DFT results

Within MS-B86bl, hexagonal TiAuAl(11-20) surface (#187) (6.5 Å film) (remark: doubtful: it includes the strain energy of another functional's geometry) is found to have a surface energy σ of 1.7 J/m². Within BEEF-vdW, tetragonal Ta8Sn (#139) (remark: doubtful: it includes the strain energy of another functional's geometry) is found to have an E_f of 0.0 eV/atom. rhombohedral PtAg2Cu4(11-20) surface (#160) (6.8 Å film) was studied in rev-vdW-DF2, where its work function φ equals 4.7 eV. Within optB88-vdW, Ni substituting for Pt (8-fold site) in Pt2AuZn7 (P3m1) (1 in 6) is found to have a density of electronic states g(E) within roughly 0.4 eV on either side of the Fermi level of 0.322 states/eV per atom. Within HLE16, rhombohedral B2PSb(11-20) surface (#160) (8.6 Å film) is found to have an electron affinity of 5.4 eV. A neutral N vacancy (next to 2 Hf and 4 Ti) in HfTi3N4 (I4/mmm) (32-atom cell, from the pure elements) was studied in PBEsol, where its formation enthalpy equals 3.2 eV. Within WC, tetragonal WMo9 (#123) (remark: doubtful: it includes the strain energy of another functional's geometry) is found to have an E_f of 0.0 eV/atom. The P_N defect in cubic Ti4C3N (#221) (1 in 4) was studied in LDA, where its density of electronic states g(E) within roughly 0.4 eV on either side of the Fermi level equals 0.274 states/eV per atom. Within r2SCAN+rVV10, orthorhombic ScPd5Ge2 (#71) is found to have a density of electronic states g(E) within roughly 0.4 eV on either side of the Fermi level of 0.430 states/eV per atom. Within PBEsol+DMFT, the (100) surface of ZrNbGa (P4/nmm) (3.8 Å film) is found to have a largest paramagnetic-state d-shell local moment at long times of 0.116 μ_B, a largest instantaneous d-electron local moment of 1.772 μ_B and a mass enhancement factor of 1.039. Within r2SCAN+rVV10, the neutral Ta_W defect in rhombohedral TaWS4 (#160) (24-atom cell) is found to have a density of electronic states g(E) within roughly 0.4 eV on either side of the Fermi level of 0.430 states/eV per atom. orthorhombic Ti4GeN2 (#63) was studied in r2SCAN, where its unit-cell parameter a equals 3.185 Å, its unit-cell edge length b equals 10.19 Å and its unit-cell edge length c equals 10.62 Å. Within vdW-DF-C09, orthorhombic Sr2AgGa3 (#69) is found to have a density of electronic states g(E) within roughly 0.4 eV on either side of the Fermi level of 0.581 states/eV per atom. Au substituting for Sn in D019 Ti3Sn (P63/mmc) (1 in 6) was studied in r2SCAN, where its substitution energy equals 0.4 eV. Within HISS, rhombohedral Sc2Pd3Sn2(11-20) surface (#160) (6.8 Å film) is found to have a density of electronic states g(E) within roughly 0.2 eV on either side of the Fermi level of 0.383 states/eV per atom. Within PET-OMAD-S (machine-learned potential), a neutral Cu vacancy in Ta4Cu3 (P6/mmm) (28-atom cell, Cu-rich) is found to have a formation enthalpy of 1.9 eV. tetragonal Rb4KI5(100) surface (#139) (10.2 Å film) was studied in r2SCAN, where its surface energy σ equals 0.2 J/m². trigonal Mg2Pd3Sn(10-10) surface (#164) (3.9 Å film) was studied in HSE06, where its calculated band gap E_g equals 0.0 eV. The neutral Va_Rb defect (11-fold site) in monoclinic Rb2CoI4 (#11) (28-atom cell) was studied in r2SCAN, where its M_tot per cell equals 13 μ_B and its largest on-site spin moment equals 2.550 μ_B. rhombohedral Sc4Ir2Rh(10-11) surface (#166) (7.6 Å film) was studied in HSE06, where its work function φ equals 3.0 eV. A film, in (110) orientation, of Ta4VMo (about 9 Å thick, with Cr for the outermost V) was studied in HSE06, where its density of electronic states g(E) within roughly 0.2 eV on either side of the Fermi level equals 0.719 states/eV per atom. tetragonal BaAg2F8 (#97) was studied in r2SCAN, where its unit-cell parameter a equals 5.654 Å and its unit-cell edge length c equals 12.14 Å. Within PBEsol, trigonal Hf2CN4(10-11) surface (#164) (11.3 Å film) is found to have an ionization potential (IP) of 5.6 eV. Within CAM-B3LYP, orthorhombic Sn2HfZrS6 (#26) is found to have a calculated band gap E_g of 4.6 eV. Within HSE03, the neutral Ir_Al defect in tetragonal Ir4Ga3Al (#123) (32-atom cell) is found to have a density of electronic states g(E) within roughly 0.4 eV on either side of the Fermi level of 0.317 states/eV per atom. Within PBEsol, the neutral Va_Se defect in a sheet of HfSeHBr (36-atom cell) (remark: doubtful) is found to have an ionization potential (IP) of 5.1 eV. Within r2SCAN+rVV10, Se substituting for As (site 2 of 2) in Nb4AsP3 (Pm) (1 in 4) is found to have a substitution energy of -0.3 eV. Within r2SCAN, orthorhombic PbSn3Te4 (#65) is found to have an arithmetic mean of the Voigt and Reuss shear moduli of 29.50 GPa, a VRH Young's modulus of 72.19 GPa, a Poisson's ratio (Hill) of 0.223, a longitudinal acoustic velocity (polycrystalline average) of 3.502 km/s, a polycrystalline shear wave velocity of 2.090 km/s and a Debye temperature from elastic constants of 214.7 K. Within LDA+U, Heusler NdCu2In(110) surface (4.7 Å film) is found to have a density of electronic states g(E) within roughly 0.2 eV on either side of the Fermi level of 1.256 states/eV per atom, a spin polarization near the Fermi level of 47.27 % and a largest on-site spin moment of 2.953 μ_B. Within CAM-B3LYP, monoclinic ZrS3 (zirconium trisulfide) (#11) is found to have a calculated largest energy gap near the Fermi level of 4.931 eV and a calculated gap between the highest occupied and lowest unoccupied levels of 4.931 eV. Experimentally, it has an optical gap of 2.08 eV (ZrSe3 type, single crystal, indirect exciton gap, E perpendicular to b, optical absorption). cubic Fe3As (#221) was studied in MACE-MPA-0 (machine-learned potential) (remark: without LO-TO splitting), where its highest-frequency Γ mode without LO–TO splitting equals 205 cm-1. Within HSE12s, tetragonal AgIn5Sb (#107) is found to have a calculated band gap E_g of 0.0 eV.